1. amorphous Ga-Zn oxide (Ga:Zn = 1:2), Zn atom (bonded to 5 O; 3.71 Å from the defect) at an O vacancy with one H 3.8 Å away (charge -1; as H on metal; the missing O was bonded to 2 Ga and 1 Zn; the metals nearest to the vacant site are Zn at 1.7 Å, Ga at 1.8 Å, Zn at 2.1 Å, Zn at 2.4 Å and Zn at 2.8 Å): LAK on r2SCAN geometries (remark: such values missed their lab check; a learned potential made the glass; metals trap two of the electrons, and in HSE06 such forms are almost never as stable as charge +1) electric quadrupole interaction constant C_Q(⁶⁷Zn) -20.2 MHz
2. V_O in amorphous In-Sn-O (In:Sn = 1:1 at. ratio), averaged over sites: HSE06 (remark: a learned potential made the glass; not checked against measurements) minimum one-hop energy barrier for vacancy migration, charge +2 0.64 eV
3. gas-phase ion-pair formation e⁻ + SeMe(tBu) → Se(tBu)⁻ + CH3⁺ + e⁻: B2GP-PLYP-D3(BJ)//ωB97X-D3(BJ) (remark: not checked against measurements) thermodynamic threshold (T = 0 K) 10.51 eV
4. β-Ga2O3, complex formed by the O vacancy and C on the O site, O sites with 4 Ga ligands, mean bond length 2.01 Å, and 3 Ga ligands, mean bond length 1.87 Å, net spin moment 0 μB when the charge is +2 and 1 μB when it is +1, metastable geometry at charge +1: HSE06 (remark: one charge is never the lowest (negative U); such values missed their lab check) lattice relaxation energy in charge state +2, starting from the relaxed structure of charge state +1 2.27 eV
5. amorphous As2Se3, reaction As-As + H2 → As-H + H-As of one molecule with one As-As bond, at one 2.51 Å bond picked for a low transition state and as typical, with the attacked As bonded to 1 Se and 2 As, and the leaving As to 2 Se and 1 As at angles of 89° and 107° to the bond: rev-vdW-DF2 on r2SCAN+rVV10 geometries (remark: not checked against measurements; a learned potential made the glass) pre-reactive complex energy relative to the separated reactants (free molecule and empty glass) 0.10 eV
6. V_O defect in the interface region of a-SiO2 on a-InGaZnO4, interface model 2, 3.2 Å from interface 1 on the amorphous InGaZnO4 side: HSE06 (remark: one site in one model; one charge is only metastable; the glass itself may hold the carrier; the defect moves or rebonds away from this site; an unsure charge correction; a lower structure may be missing; this method missed its lab check) Et − Ev (+2/0), a-InGaZnO4 3.11 eV
7. the reaction MoCp(CO)2(NO)* → MoCp(CO)2* + NO* on Mo(110) precovered with 6.8 O per nm², 1.75 nm² cell: harmonic transition-state theory on r2SCAN+rVV10//rev-vdW-DF2 (remark: the same calculation in rev-vdW-DF2 missed its lab check on clean surfaces' barriers; only an estimate, as no saddle converged; may be too fast, as any rise to the separated fragments isn't counted) log10 γ (reaction probability per gas-phase collision with the surface, no blocking by the layer, 300 °C) 0.0
8. Y2O3 (bulk) (space group Ia-3), etch reaction 1/2 Y2O3(s) + 3 HCl(g) + THF(g) → YCl3(THF)(g) + 1.5 H2O(g): RPBE//r2SCAN+rVV10 (remark: only r2SCAN+rVV10 has a lab check's verdict) overall reaction energy per removed atom -0.94 eV
9. bare α-Al2O3(0001), band of the Al-O stretch of O bonded to two Al and Hf (one mode per cell) at the reacting site after the step HfCl4 → HfCl3* + Cl*, 1.4 nm² cell: r2SCAN+rVV10 (remark: such values missed their lab check in r2SCAN+rVV10; other bonds also changed, which the equation doesn't show; the product may have lower forms; less sure, as it couples to atoms that were held) wave number (harmonic) 738 cm-1
10. baddeleyite (ZrO2), Ba on the Zr site, μ_tot(q = +2) = 2 μB, μ_tot(q = +1) = 1 μB: r2SCAN (remark: the same atoms are lower as another defect; one charge would lose its carrier to a band; from an extrapolated curve; such values missed their lab check) lattice relaxation energy in charge state +2, starting from the relaxed structure of charge state +1 0.76 eV, SHR in charge state +2, from the geometry of charge state +1 21
11. tetragonal SrTiO3, Os on the Ti site, μ_tot(q = +1) = 3 μB, μ_tot(q = 0) = 2 μB: DD-r2SCAN (remark: the carrier changes its orbital on the way; depends on the cell's size; may include a distortion of the host itself; from an extrapolated curve; such barriers missed their lab check, and real ones can be far lower) Eb,n (classical, CC diagram, q = +1 before capture) 0.00 eV
12. ferroelectric orthorhombic HfO2, complex formed by Zr on the Hf site and Y on the Hf site, charge 0, spin 1/2, about C1 symmetry, nucleus: Hf with 7 O at 2.08 to 2.21 Å, 2.13 Å from the atom with the most spin: r2SCAN on HSE06 geometries (remark: the electron may be partly the host's own) atomic spin population (Voronoi partitioning) -0.009 electrons
13. the reaction AlH3(N(CH3)3)* → AlH2(N(CH3)3)* + H* on Al/Ni-terminated NiAl(110) precovered with 3.0 Me-amd per nm², 1.64 nm² cell, Me-amd: N,N'-dimethylacetamidinate: RPBE//rev-vdW-DF2 (remark: getting through the layer probably has a higher barrier; the reactant is unbound in this method, so this means little) forward activation barrier from the adsorbed reactant 2.35 eV
14. amorphous In-Zn oxide (In:Zn = 1:5), Zn atom (bonded to 4 O; 3.67 Å from the defect) at an O vacancy holding one H (charge +1; as H on metal; the missing O was bonded to 1 In and 3 Zn; nearest metals In at 2.0 Å, Zn at 2.1 Å, Zn at 2.3 Å, Zn at 3.1 Å and Zn at 3.2 Å): r2SCAN (remark: such values missed their lab check; a learned potential made the glass) electric quadrupole interaction constant C_Q(⁶⁷Zn) 15.5 MHz, ηQ 0.18
15. rutile GeO2 (P42/mnm) with Sb on 2.08% of the Ge sites (7.5×10²⁰ cm⁻³), periodic array of neutral dopants, at the undoped r2SCAN lattice, no spin-orbit coupling: TASK on r2SCAN geometries (remark: not checked against measurements) zone-folding-corrected Fermi velocity ratio vF(doped)/vF(undoped band) 0.98, unfolded spectral weight at the Fermi level 91 %, proportion of the band's wavefunction weight on Sb sites at E = EF 7.2 %, percentage contribution of the replaced atom to the undoped band at the Fermi level 1.2 %
16. the reaction PFO* → PF* + O* on Rh(100): RPBE//rev-vdW-DF2 (remark: not checked against measurements) ΔE_rxn (species adsorbed separately) -0.28 eV
17. bare TiN(100) surface, one impact of a neutral 35 eV Ar atom, 0° (normal) incidence, 1.08 Å from N at the surface top and 1.12 Å from Ti 0.2 Å below the top, 0 K, depth below the topmost host atom, negative for positions above it: r2SCAN molecular dynamics (remark: one trajectory, not a mean) projectile depth in the 1 fs snapshot -3.92 angstrom, projectile depth in the 6 fs snapshot -3.27 angstrom, projectile depth in the 11 fs snapshot -2.62 angstrom, projectile depth in the 16 fs snapshot -1.97 angstrom, projectile depth in the 21.4 fs snapshot -1.33 angstrom, projectile depth in the 26.6 fs snapshot -0.83 angstrom
18. clean Si(100)-p(2×2) surface with asymmetric dimers, O atom (bonded to Mo, and to Si of the surface; O-Mo 1.83 Å, O-surface Si 1.74 Å) of intact adsorbed MoO2Cl2, 0.85 nm⁻² coverage: r2SCAN on r2SCAN+rVV10 geometries (remark: at best metastable, as a reacted form is lower; less sure, as electrons probably drifted into a level that the hole pulls down) Bader charge of O with the core hole (hole charge included) -0.83 e, adsorbate's uptake of Bader electrons in response to core ionisation (overstates the charge transfer) 0.52
19. CuBe (space group Pm-3m, No. 221), shear plane (110), shear direction [001], remaining stresses zero: r2SCAN strain energy at 1.4% shear strain 0.8 meV atom⁻¹, strain energy at 3.5% shear strain 5.1 meV atom⁻¹, strain energy at 7% shear strain 19.8 meV atom⁻¹, strain energy at 10.5% shear strain 43.4 meV atom⁻¹
20. single-atom Pb on monolayer h-BN: transition-state theory on HSE06//r2SCAN+rVV10 with r2SCAN+rVV10's prefactor (remark: the same calculation in r2SCAN+rVV10 missed its lab check on barriers) hopping rate per path in the easiest direction at 25 °C 9.1e+09 s⁻¹, hopping rate per path in the easiest direction at 100 °C 2.6e+10 s⁻¹
21. amorphous InGaZnO4 with 6.9 OH/nm², band of the rock of SiH3 bonded to O (mixed with the skeletal bend at SiH3 bonded to O; 2 modes per cell) at the reacting site before the step O-SiH3* + H2O → O-SiH2(OH)* + H2 (earlier: SiH3(NiPr2) binds at O-H and loses NiPr2 as HNiPr2), cell area 1.2 nm²: r2SCAN+rVV10 (remark: not checked against measurements; one small patch, and a learned potential made the glass) IR intensity per cell with the field normal to the surface 30 km/mol
22. GaAl3P4 (space group P-43m, No. 215), Pt on the Al site, alloy with ordered site occupancies: HSE06 (remark: spin-orbit coupling matters here, and is left out; less sure for a partly filled d or f shell) (1+/0) CTL above the VBM 0.64 eV, (1+/0) CTL below the CBM 1.67 eV, (0/1-) CTL above the VBM 1.22 eV, (0/1-) CTL below the CBM 1.09 eV, (1-/2-) CTL above the VBM 1.98 eV, (1-/2-) CTL below the CBM 0.33 eV
23. O-O bond scission in adsorbed O2 to give 2 O* on Ru(0001) precovered by 5.9 Cl nm⁻², surface cell area 1.02 nm²: harmonic transition-state theory on rev-vdW-DF2 (remark: this method missed its lab check on clean surfaces' barriers) log10 of the forward rate coefficient in s⁻¹ at 200 °C 12.8, log10 of the forward rate coefficient in s⁻¹ at 300 °C 12.9, log10 of the forward rate coefficient in s⁻¹ at 400 °C 12.9, lg(k_rev/s⁻¹) at 300 °C, site-normalised, unit coverages -15.7
24. otherwise clean (10-10)-oriented InN surface, reaction NH3(g) + CH3* → NH2* + CH4(g) (exchange with a surface group; the molecule's H atom bonds to the surface group's C atom, and the rest of the molecule stays on the surface) at a surface In atom, H on an adjacent N, 1.61 nm² surface cell: rev-vdW-DF2//r2SCAN+rVV10 (remark: not checked against measurements) reactant adsorption energy (negative if bound) -1.36 eV, reaction energy with both reactants and products at infinite separation -0.66 eV, reaction energy from separated reactants to adsorbed products, before desorption -0.51 eV